Simulation summary

CaSi2 (I4_1/amd) by r2SCAN -> λ_dip (reflectance) 500 nm, R at the reflectance dip 38 %